Within r2SCAN on r2SCAN+rVV10 geometries, a C atom (in C4H10AlO; bonded to 3 H and C; one of 2 alike) of the adsorbed product of the step AlMe2(OiPr) → AlMe(OiPr)* + Me* on bare TiN(100) surface (adsorbed at an areal density of 0.86/nm²) (remark: the program warned about the relaxation's electronic state; the product may have lower forms) is found to have a Bader charge on C in the ground state of 0.08 e and a range of initial-state C 1s core-level shifts among like atoms (max − min) of 0.06 eV.

Within DFT-r2SCAN, the Ti–F complex (Ti$_{Si}$–F$_{i}$) in 4H-SiC (4H, q = +1, Si site (4 × C at 1.88–1.89 Å)) is found to have a 3-atom average of the C net atomic charge (Bader) at 2.1 Å from the defect center of -2.46 e, a Bader partial charge q on one carbon atom lying 2.4 Å from the defect center of -1.49 e, a Bader partial charge q on one carbon atom lying 3.0 Å from the defect center of -2.57 e, a Bader partial charge q on one silicon atom lying 3.1 Å from the defect center of 2.75 e, a 5-atom average of the Si net atomic charge (Bader) at 3.2 Å from the defect center of 2.72 e and a Bader partial charge q on one silicon atom lying 3.3 Å from the defect center of 2.74 e.

Within r2SCAN on r2SCAN+rVV10 geometries, a C atom (in C5HF6O2; bonded to O and 2 C; one of 2 alike) of reacted hexafluoroacetylacetone (enol) (split into C5HF6O2 (on In) and H (on O)) on fluorinated (111) surface of cubic bixbyite In$_{2}$O$_{3}$ with 3.4 bridging F atoms per nm² (adsorbed at an areal density of 0.56/nm²) (remark: other products may be lower) is found to have a Bader charge on C in the ground state of 0.80 e and a range of initial-state C 1s core-level shifts among like atoms (max − min) of 0.07 eV.

A C atom (bonded to 3 H and N; one of 4 alike) of intact adsorbed Zr(NEtMe)4 on clean, distorted cubic TaN(100) surface (adsorbed at an areal density of 0.65/nm²) was studied in r2SCAN on r2SCAN+rVV10 geometries (remark: the thin slab distorts; the surface is metastable, as it has a lower form), where its Bader charge on C in the ground state equals 0.33 e and its range of initial-state C 1s core-level shifts among like atoms (max − min) equals 0.47 eV.